Computed values

Calculations on wurtzite AlN ((0001) film at +2% biaxial strain, single domain) with PBEsol (remark: not checked against measurements) yield a C11 of 344 GPa, a C12 of 109 GPa, a C13 of 105 GPa, a C33 of 295 GPa and a C44 of 118 GPa.

With rev-vdW-DF2, we obtain for inward migration of atomic oxygen at the (111) surface of copper (2.0 O nm⁻², initial state: lowest-energy site ≤ 2.15 Å deep, final state: lowest-energy site 2.15–4.3 Å deep) an Ea (overall, without ZPE) of 1.15 eV, a ΔE_ZPE (transition state minus initial state) of 0.01 eV and a pre-exponential factor at 300 °C of 4.3e+12 s⁻¹.

With r2SCAN on HSE06 geometries, we obtain for a N-on-O substitution in rutile germania (P42/mnm, tetragonal) (charge 0, spin 1/2, about C2v symmetry, nucleus: Ge with 5 O at 1.86 to 1.92 Å and 1 N at 1.91 Å, 1.91 Å from the atom with the most spin, mean of 2 alike) (remark: the isotropic part lacks core polarization) a ⁷³Ge Fermi contact hyperfine interaction of 18.7 MHz and a uniaxial part (A∥ − A_iso)/2 of the Ge-73 hyperfine tensor of 0.55 MHz.

With r²SCAN, we obtain for polar orthorhombic (Pca21) HfO2 with Al on 6.25% of the cation sites, Si on 3.12% of the cation sites and compensating vacancies on 1.56% of the O sites (stress-free, one quasi-random Hf29Al2SiO63 cell, uniform polarization reversal with the polar and spacer layers swapping roles) (remark: the same calculation in r2SCAN+rVV10 missed its lab check; the saddle didn't fully converge; real films switch at far lower fields) an intrinsic coercive field from the maximum slope of the switching path, forward of 8.5 MV/cm and a backward intrinsic coercive field (maximum-slope estimate from the switching path) of 5.4 MV/cm.